Calculated properties

Al2 Ba3 Si2, (010) film, ~10 Å thick, outermost Ba replaced by Sr by PBE → mean distance to the nearest neighbour 2.879 Å, height between the outermost atoms 7.860 Å, distance from a replaced site to the nearest atom of the rest of the film 3.343 Å
zincite (ZnO), (101̄0)-oriented surface, t_film = 8.5 Å by PBE → mean distance to the nearest neighbour 1.922 Å, distance between the film's outermost nuclei 6.618 Å, shortest distance between two atoms 1.864 Å
Ta2VC3, (001) film, about 14 Å thick ({110} on the underlying cubic axes), with Nb for the outermost Ta by PBE → mean distance to the nearest neighbour 2.134 Å, height between the outermost atoms 12.33 Å, distance from a replaced site to the nearest atom of the rest of the film 2.068 Å
As1 Ti1(112̄0) surface (P6₃/mmc, No. 194), t_film = 9.0 Å by PBEsol → mean distance to the nearest neighbour 2.469 Å, distance between the film's outermost nuclei 7.682 Å, shortest distance between two atoms 2.411 Å
Ge1 N4 Sn2(0 1 0) surface (P2₁/m, No. 11), t_film = 8.3 Å by PBEsol → mean distance to the nearest neighbour 1.901 Å, distance between the film's outermost nuclei 7.285 Å, shortest distance between two atoms 1.743 Å
rutile SnO₂(0 0 1) surface (P4₂/mnm, No. 136), t_film = 6.4 Å by PBEsol → mean distance to the nearest neighbour 1.988 Å, distance between the film's outermost nuclei 5.123 Å, shortest distance between two atoms 1.970 Å
hcp Cd(101̄0) surface, t_film = 12.7 Å by PBEsol → mean distance to the nearest neighbour 2.926 Å, distance between the film's outermost nuclei 10.57 Å, shortest distance between two atoms 2.926 Å
Ni2 Ru1 Si6(0 0 1) surface (Immm, No. 71), t_film = 17.5 Å by PBE → mean distance to the nearest neighbour 2.359 Å, distance between the film's outermost nuclei 15.69 Å, shortest distance between two atoms 2.344 Å
Mo1 Si4 Ti1(1 1 0) surface (F222, No. 22), t_film = 4.0 Å by LDA → mean distance to the nearest neighbour 2.516 Å, distance between the film's outermost nuclei 2.308 Å, shortest distance between two atoms 2.479 Å
hcp Ru(0001) surface (P6₃/mmc, No. 194), t_film = 17.2 Å by PBE → mean distance to the nearest neighbour 2.629 Å, distance between the film's outermost nuclei 14.91 Å, shortest distance between two atoms 2.597 Å
NiAs-type NiBi(112̄0) surface, t_film = 6.2 Å by PBEsol → mean distance to the nearest neighbour 2.614 Å, distance between the film's outermost nuclei 4.160 Å, shortest distance between two atoms 2.580 Å
C1 Ge1 Si2(112̄0) surface (P3m1, No. 156), t_film = 3.4 Å by PBEsol → mean distance to the nearest neighbour 1.920 Å, distance between the film's outermost nuclei 2.862 Å, shortest distance between two atoms 1.768 Å
Al1 Ni1(101̄0) surface (R3̄m, No. 166), t_film = 3.9 Å by PBE → mean distance to the nearest neighbour 2.397 Å, distance between the film's outermost nuclei 2.672 Å, shortest distance between two atoms 2.369 Å
Al2 Ru1(3 1 1) surface (Fm3̄m, No. 225), t_film = 12.2 Å by LDA → mean distance to the nearest neighbour 2.430 Å, distance between the film's outermost nuclei 10.87 Å, shortest distance between two atoms 2.349 Å
corundum-type Ti2O3 (R-3c), (0001) surface, 7.0 Å film by PBE → mean distance to the nearest neighbour 1.928 Å, distance between the film's outermost nuclei 5.645 Å, shortest distance between two atoms 1.833 Å
Hf1 S3 Se1 Sn2 Te2, sheet by PBE → mean distance to the nearest neighbour 2.665 Å, height between the outermost atoms 3.788 Å, lattice constant a 3.727 Å, lattice constant b 20.44 Å, mean distance from S to its 3 nearest neighbours 2.610 Å, mean distance from Te to its 3 nearest neighbours 2.972 Å
Al1 Ga1 In1 P3(112̄0) surface (P3m1, No. 156), t_film = 6.0 Å by PBE → mean distance to the nearest neighbour 2.392 Å, distance between the film's outermost nuclei 4.710 Å, shortest distance between two atoms 2.340 Å
Ge2 W1(1 0 0) surface (I4/mmm, No. 139), t_film = 5.0 Å by PBE → mean distance to the nearest neighbour 2.573 Å, distance between the film's outermost nuclei 3.583 Å, shortest distance between two atoms 2.384 Å
ordered Al₀.₅Ga₀.₅As(112̄0) surface (P3m1, No. 156), t_film = 12.0 Å by PBEsol → mean distance to the nearest neighbour 2.440 Å, distance between the film's outermost nuclei 10.47 Å, shortest distance between two atoms 2.408 Å
3R-TaS₂, sheet, 3L by PBE+D3(BJ) → mean distance to the nearest neighbour 2.470 Å, height between the outermost atoms 15.09 Å, mean spacing of the layers 5.972 Å
RhPt (R-3m), (11-20) surface, 5.5 Å film by PBEsol → mean distance to the nearest neighbour 2.599 Å, distance between the film's outermost nuclei 3.944 Å, shortest distance between two atoms 2.589 Å
Bi1 Pb1(1 1 0) surface (P4/mmm, No. 123), t_film = 12.2 Å by PBEsol → mean distance to the nearest neighbour 3.370 Å, distance between the film's outermost nuclei 9.706 Å, shortest distance between two atoms 3.288 Å
Bi3 Na1(0001) surface (P6₃/mmc, No. 194), t_film = 5.6 Å by PBEsol → mean distance to the nearest neighbour 3.332 Å, distance between the film's outermost nuclei 3.450 Å, shortest distance between two atoms 3.273 Å
Heusler Ni2MnSn (Fm-3m), (110) surface, 8.4 Å film by PBEsol → mean distance to the nearest neighbour 2.506 Å, distance between the film's outermost nuclei 6.906 Å, shortest distance between two atoms 2.459 Å
Ge1 O4 Ti1(0 0 1) surface (P2₁/c, No. 14), t_film = 4.9 Å by PBEsol → mean distance to the nearest neighbour 1.800 Å, distance between the film's outermost nuclei 3.991 Å, shortest distance between two atoms 1.783 Å
body-centered cubic Nb(1 1 0) surface, t_film = 4.6 Å by PBEsol → mean distance to the nearest neighbour 2.681 Å, distance between the film's outermost nuclei 2.127 Å, shortest distance between two atoms 2.681 Å
Ga1 N3 Sc2(0 1 0) surface (Immm, No. 71), t_film = 4.5 Å by PBEsol → mean distance to the nearest neighbour 2.120 Å, distance between the film's outermost nuclei 2.532 Å, shortest distance between two atoms 2.087 Å
monoclinic ZrO₂(0 1 0) surface, t_film = 7.9 Å by PBE → mean distance to the nearest neighbour 2.021 Å, distance between the film's outermost nuclei 6.821 Å, shortest distance between two atoms 1.924 Å
Al1 In1 N3 Sc1(0 1 0) surface (Imm2, No. 44), t_film = 4.5 Å by PBEsol → mean distance to the nearest neighbour 2.112 Å, distance between the film's outermost nuclei 2.392 Å, shortest distance between two atoms 2.023 Å
claudetite (As2O3) (P21/c), sheet, 2 layers by PBE+D3(BJ) → mean distance to the nearest neighbour 1.819 Å, height between the outermost atoms 10.48 Å, mean spacing of the layers 6.510 Å
Ag1 Ge1 Sc1(101̄0) surface (P6̄2m, No. 189), t_film = 9.8 Å by r2SCAN → mean distance to the nearest neighbour 2.688 Å, distance between the film's outermost nuclei 8.828 Å, shortest distance between two atoms 2.602 Å
Sb2Te3 (R-3m), sheet, 3 layers by PBE+D3(BJ) → mean distance to the nearest neighbour 3.030 Å, height between the outermost atoms 27.30 Å, mean spacing of the layers 9.973 Å